Computed values

r²SCAN+U predicts that SrLaFeMoO₆ [P4̄2c] has a volume per atom of 12.5 A^3/atom. r²SCAN gives Ta₃Mn₃C [P4/mmm] a ΔEf of -0.16 eV atom⁻¹. r²SCAN predicts that YIn₃O₃ [P2₁/m] (no spin) has a volume per atom of 18.0 A^3/atom. r²SCAN+U predicts that Ni₂ZrO₅ [Pbam] has a volume per atom of 9.9 A^3/atom. r²SCAN+rVV10 gives BeGaSiP3 [P21] a ΔEf of -0.45 eV atom⁻¹. r²SCAN gives ZnScO₂ [R3m] a calculated density of 4.74 g/cm3, an energy relative to the most stable decomposition products of 79 meV per atom, an atomization energy per atom of 5.54 eV atom⁻¹ and a Fermi-level density of states of 0.03 per eV per atom. r²SCAN+U gives CoPtGa₂O₆ [P1̄] a calculated band gap of 1.42 eV. r²SCAN predicts that the (100) surface of SbO2 [P-1] has a surface energy σ of 0.63 J m⁻². r²SCAN+U predicts that SrAcFeTaO6 [P-1] has a calculated band gap of 2.40 eV. r²SCAN gives VGaSi2 [P4/nmm] a calculated density of 4.83 g/cm3, an energy relative to the most stable decomposition products of 204 meV per atom, an atomization energy per atom of 4.36 eV atom⁻¹ and a Fermi-level density of states of 0.54 per eV per atom. r²SCAN+rVV10 gives BiSb₂Se₅ [C2/m] a ΔEf of -0.29 eV atom⁻¹. r²SCAN gives FeAlSi [Fdd2] a maximum local magnetic moment of 1.23 Bohr magnetons, a magnetisation μ0M of 0.32 T, a magnitude of the spin polarisation of the Fermi-level density of states of 100 % and a ferromagnetic stabilization energy relative to the lowest competing magnetic order of 45 meV per magnetic atom. r²SCAN+U gives Li₃MnAl₃O₇ [P2₁] a calculated Eg^dir of 3.65 eV. r²SCAN+rVV10 gives CsRbCu4F12 [Pmn21] a total magnetic moment per atom of 0.00 μ_B/atom. r²SCAN+U predicts that AlW₃Mo₂O₁₂ [Cmmm] has a ΔEf of -2.27 eV atom⁻¹. r²SCAN+rVV10 gives tantalum tetratelluride [P4/nbm] (remark: the magnetic order is undecided) a maximum local magnetic moment of 0.16 Bohr magnetons, a magnetisation μ0M of 0.02 T, a magnitude of the spin polarisation of the Fermi-level density of states of 27 % and a ferromagnetic stabilization energy relative to the lowest competing magnetic order of 0.0 meV per magnetic atom. r²SCAN+rVV10 gives Sn₃O₂ [P2₁/c] a total magnetic moment per atom of 0.00 μ_B/atom. r²SCAN predicts that Cs(N₂O₃)(NO₃) [P1] has a total magnetic moment per atom of 0.00 μ_B/atom. r²SCAN+rVV10 gives AgScZrTe₄ [P2/m] a calculated density of 6.28 g/cm3, an atomization energy per atom of 4.32 eV atom⁻¹ and a Fermi-level density of states of 0.02 per eV per atom. HSE06 gives MoSbO4 [I41md] (remark: the magnetic order is undecided) a total magnetic moment per atom of 0.00 μ_B/atom. r²SCAN gives YAg₃PdO₄ [P3] a calculated density of 7.87 g/cm3, an energy relative to the most stable decomposition products of 107 meV per atom, an atomization energy per atom of 4.37 eV atom⁻¹ and a Fermi-level density of states of 0.17 per eV per atom. PBEsol gives Co₄Pd₆Pt₄Zn [I4/mmm] (remark: the magnetic order is undecided) a maximum local magnetic moment of 1.89 Bohr magnetons, a magnetisation μ0M of 0.53 T, a magnitude of the spin polarisation of the Fermi-level density of states of 38 % and a ferromagnetic stabilization energy relative to the lowest competing magnetic order of 1 meV per magnetic atom. a photovoltaic cell's simulation (drift-diffusion, with HSE06's gap and AMSET on r²SCAN's bands) gives kesterite copper magnesium tin sulfide (light: sun, lifetime: 1, gap: HSE06, bands: semilocal) a solar cell efficiency of 18.4 %, an open-circuit voltage under solar illumination of 0.88 V, a Jsc/Pin under sunlight of 262 mA/W and a FF under sunlight of 80 %. r²SCAN+U predicts that gadolinium cuprate [I4/mmm] has a bulk modulus K of 157 GPa. r²SCAN+rVV10 gives copper(III) oxide [R3̄c] a calculated band gap of 0.67 eV. r²SCAN gives Ba₅NiO₂ [P3̄m1] (remark: the magnetic order is undecided) a maximum local magnetic moment of 0.39 Bohr magnetons, a magnetisation μ0M of 0.00 T and a magnitude of the spin polarisation of the Fermi-level density of states of 61 %. r²SCAN predicts that ScBe₄C₂N [R3̄m] has a calculated band gap of 0.00 eV. r²SCAN predicts that TiV₅Ga₂ [R3m] has a maximum local magnetic moment of 1.97 Bohr magnetons, a magnetisation μ0M of 0.09 T and a magnitude of the spin polarisation of the Fermi-level density of states of 59 %. r²SCAN gives BiPtRhIrO₆ [P2/m] a volume per atom of 12.1 A^3/atom. r²SCAN predicts that NiCu₆Sn [Pmma] has a volume per atom of 13.1 A^3/atom. r²SCAN+rVV10 predicts that AgNbSiS₄ [Amm2] has a ΔEf of -0.82 eV atom⁻¹. r²SCAN predicts that Li4Fe4GeAs3 [P4mm] has a total magnetic moment per atom of 0.00 μ_B/atom.